Computed values

r2SCAN+rVV10 gives Co on Ni(111) in pseudomorphic registry (remark: this method missed its lab check on wetting) a mean adatom binding energy in the first ML, gas-phase atom reference (positive = bound) of 4.79 eV and an energy per atom to bury the first monolayer beneath the top substrate layer of -0.17 eV.
r2SCAN+rVV10 predicts that Co on V(110) in pseudomorphic registry (remark: this method missed its lab check on wetting; the program warned about an electronic state; the slab's magnetism may be an artefact) has a mean adatom binding energy in the first ML, gas-phase atom reference (positive = bound) of 5.13 eV.